Relaxed structures from a DFT study of adsorbed atomic P on the (100) surface of Cu (Fm-3m); unreconstructed, with the step along [011], on the vicinal (9 -1 1) surface with terraces 11.4 Å wide, one P per 7.6 Å of step

They can include metastable forms, forms that only their symmetry keeps from distorting, and reference structures, such as a clean host or a free molecule. Many lattices were held, and may come from another functional.

A slab (81 Cu and 1 P atoms), relaxed in PBEsol with the first 39 atoms held:
82
Lattice="7.5721 0 0 3.786 11.4974 0 0 0 24.2" pbc="T T F"
Cu 1.262 2.078 5.507
Cu 3.786 2.078 5.507
Cu 6.31 2.078 5.507
Cu 3.786 4.571 5.898
Cu 6.31 4.571 5.898
Cu 8.834 4.571 5.898
Cu 3.786 7.065 6.29
Cu 6.31 7.065 6.29
Cu 8.834 7.065 6.29
Cu 3.786 9.558 6.682
Cu 6.31 9.558 6.682
Cu 8.834 9.558 6.682
Cu 2.524 0.554 7.074
Cu 5.048 0.554 7.074
Cu 7.572 0.554 7.074
Cu 2.524 3.048 7.466
Cu 5.048 3.048 7.466
Cu 7.572 3.048 7.466
Cu 2.524 5.541 7.857
Cu 5.048 5.541 7.857
Cu 7.572 5.541 7.857
Cu 5.048 8.034 8.249
Cu 7.572 8.034 8.249
Cu 10.096 8.034 8.249
Cu 5.048 10.528 8.641
Cu 7.572 10.528 8.641
Cu 10.096 10.528 8.641
Cu 1.262 1.524 9.033
Cu 3.786 1.524 9.033
Cu 6.31 1.524 9.033
Cu 3.786 4.017 9.425
Cu 6.31 4.017 9.425
Cu 8.834 4.017 9.425
Cu 3.786 6.511 9.816
Cu 6.31 6.511 9.816
Cu 8.834 6.511 9.816
Cu 3.786 9.004 10.208
Cu 6.31 9.004 10.208
Cu 8.834 9.004 10.208
Cu 0.002 0.004 10.608
Cu 2.522 0.004 10.608
Cu 5.048 0.003 10.605
Cu 2.521 2.484 11.011
Cu 5.048 2.487 11.007
Cu 7.575 2.484 11.011
Cu 2.521 4.973 11.39
Cu 5.048 4.976 11.385
Cu 7.575 4.973 11.39
Cu 2.522 7.475 11.777
Cu 5.048 7.476 11.77
Cu 7.574 7.475 11.777
Cu 5.048 9.976 12.171
Cu 7.574 9.982 12.172
Cu 10.094 9.982 12.172
Cu 1.262 0.954 12.602
Cu 3.782 0.955 12.593
Cu 6.314 0.955 12.593
Cu 1.262 3.45 12.984
Cu 3.777 3.45 12.969
Cu 6.319 3.45 12.969
Cu 3.778 5.94 13.336
Cu 6.318 5.94 13.336
Cu 8.834 5.938 13.349
Cu 3.789 8.44 13.714
Cu 6.307 8.44 13.714
Cu 8.834 8.457 13.712
Cu 3.784 10.945 14.17
Cu 6.312 10.945 14.17
Cu 8.834 10.988 14.193
Cu 5.048 1.956 14.489
Cu 2.57 1.891 14.567
Cu 7.526 1.891 14.567
Cu 5.048 4.436 14.852
Cu 2.573 4.475 14.954
Cu 7.523 4.475 14.954
Cu 2.529 6.939 15.239
Cu 5.048 6.886 15.236
Cu 7.567 6.939 15.239
Cu 5.048 9.344 15.587
Cu 7.575 9.378 15.588
Cu 10.093 9.378 15.588
P 1.262 3.001 15.996

A slab (81 Cu and 1 P atoms), relaxed in PBEsol with the first 39 atoms held:
82
Lattice="7.5721 0 0 3.786 11.4974 0 0 0 24.2" pbc="T T F"
Cu 1.262 2.078 5.507
Cu 3.786 2.078 5.507
Cu 6.31 2.078 5.507
Cu 3.786 4.571 5.898
Cu 6.31 4.571 5.898
Cu 8.834 4.571 5.898
Cu 3.786 7.065 6.29
Cu 6.31 7.065 6.29
Cu 8.834 7.065 6.29
Cu 3.786 9.558 6.682
Cu 6.31 9.558 6.682
Cu 8.834 9.558 6.682
Cu 2.524 0.554 7.074
Cu 5.048 0.554 7.074
Cu 7.572 0.554 7.074
Cu 2.524 3.048 7.466
Cu 5.048 3.048 7.466
Cu 7.572 3.048 7.466
Cu 2.524 5.541 7.857
Cu 5.048 5.541 7.857
Cu 7.572 5.541 7.857
Cu 5.048 8.034 8.249
Cu 7.572 8.034 8.249
Cu 10.096 8.034 8.249
Cu 5.048 10.528 8.641
Cu 7.572 10.528 8.641
Cu 10.096 10.528 8.641
Cu 1.262 1.524 9.033
Cu 3.786 1.524 9.033
Cu 6.31 1.524 9.033
Cu 3.786 4.017 9.425
Cu 6.31 4.017 9.425
Cu 8.834 4.017 9.425
Cu 3.786 6.511 9.816
Cu 6.31 6.511 9.816
Cu 8.834 6.511 9.816
Cu 3.786 9.004 10.208
Cu 6.31 9.004 10.208
Cu 8.834 9.004 10.208
Cu 2.526 0.001 10.612
Cu 5.046 0.001 10.612
Cu 7.572 0.008 10.603
Cu 2.525 2.486 11.008
Cu 5.047 2.486 11.008
Cu 7.572 2.496 11.002
Cu 2.523 4.975 11.387
Cu 5.049 4.975 11.387
Cu 7.572 4.967 11.392
Cu 2.524 7.479 11.778
Cu 5.048 7.479 11.778
Cu 7.572 7.472 11.774
Cu 5.049 9.978 12.165
Cu 7.572 9.973 12.183
Cu 10.095 9.978 12.165
Cu 1.258 0.972 12.581
Cu 3.786 0.961 12.589
Cu 6.315 0.972 12.581
Cu 1.279 3.438 12.985
Cu 3.786 3.437 12.983
Cu 6.293 3.438 12.985
Cu 3.786 5.95 13.335
Cu 6.315 5.944 13.342
Cu 8.829 5.944 13.342
Cu 6.314 8.448 13.726
Cu 8.83 8.448 13.726
Cu 3.786 8.454 13.722
Cu 6.228 10.962 14.145
Cu 8.916 10.962 14.145
Cu 3.786 10.956 14.159
Cu 7.572 1.95 14.496
Cu 2.508 1.947 14.619
Cu 5.064 1.947 14.619
Cu 2.524 4.444 14.867
Cu 5.048 4.444 14.867
Cu 7.572 4.441 14.869
Cu 2.521 6.908 15.238
Cu 5.051 6.908 15.238
Cu 7.572 6.973 15.254
Cu 5.038 9.34 15.61
Cu 10.107 9.34 15.61
Cu 7.572 9.499 15.622
P 3.786 0.385 15.736

A slab (81 Cu and 1 P atoms), relaxed in PBEsol with the first 39 atoms held:
82
Lattice="7.5721 0 0 3.786 11.4974 0 0 0 24.2" pbc="T T F"
Cu 1.262 2.078 5.507
Cu 3.786 2.078 5.507
Cu 6.31 2.078 5.507
Cu 3.786 4.571 5.898
Cu 6.31 4.571 5.898
Cu 8.834 4.571 5.898
Cu 3.786 7.065 6.29
Cu 6.31 7.065 6.29
Cu 8.834 7.065 6.29
Cu 3.786 9.558 6.682
Cu 6.31 9.558 6.682
Cu 8.834 9.558 6.682
Cu 2.524 0.554 7.074
Cu 5.048 0.554 7.074
Cu 7.572 0.554 7.074
Cu 2.524 3.048 7.466
Cu 5.048 3.048 7.466
Cu 7.572 3.048 7.466
Cu 2.524 5.541 7.857
Cu 5.048 5.541 7.857
Cu 7.572 5.541 7.857
Cu 5.048 8.034 8.249
Cu 7.572 8.034 8.249
Cu 10.096 8.034 8.249
Cu 5.048 10.528 8.641
Cu 7.572 10.528 8.641
Cu 10.096 10.528 8.641
Cu 1.262 1.524 9.033
Cu 3.786 1.524 9.033
Cu 6.31 1.524 9.033
Cu 3.786 4.017 9.425
Cu 6.31 4.017 9.425
Cu 8.834 4.017 9.425
Cu 3.786 6.511 9.816
Cu 6.31 6.511 9.816
Cu 8.834 6.511 9.816
Cu 3.786 9.004 10.208
Cu 6.31 9.004 10.208
Cu 8.834 9.004 10.208
Cu 3.786 11.494 10.608
Cu 6.311 11.495 10.607
Cu 8.833 11.495 10.607
Cu 2.518 2.484 10.997
Cu 5.054 2.484 10.997
Cu 7.572 2.479 11.001
Cu 2.525 4.98 11.386
Cu 5.047 4.98 11.386
Cu 7.572 4.977 11.382
Cu 2.525 7.476 11.78
Cu 5.047 7.476 11.78
Cu 7.572 7.477 11.78
Cu 5.046 9.974 12.19
Cu 7.572 9.973 12.177
Cu 10.098 9.974 12.19
Cu 1.26 0.944 12.591
Cu 6.312 0.944 12.591
Cu 3.786 0.954 12.574
Cu 1.258 3.448 12.954
Cu 3.786 3.444 12.952
Cu 6.314 3.448 12.954
Cu 6.3 5.95 13.344
Cu 8.844 5.95 13.344
Cu 3.786 5.944 13.354
Cu 3.786 8.432 13.73
Cu 6.301 8.444 13.726
Cu 8.844 8.444 13.726
Cu 3.786 10.974 14.194
Cu 6.31 10.974 14.178
Cu 8.834 10.974 14.178
Cu 2.526 1.94 14.491
Cu 5.046 1.94 14.491
Cu 7.572 1.964 14.499
Cu 2.518 4.4 14.849
Cu 5.054 4.4 14.849
Cu 7.572 4.452 14.86
Cu 7.572 6.92 15.231
Cu 2.486 6.846 15.326
Cu 5.086 6.846 15.326
Cu 5.093 9.416 15.638
Cu 7.572 9.393 15.576
Cu 10.051 9.416 15.638
P 3.786 8.002 16.75
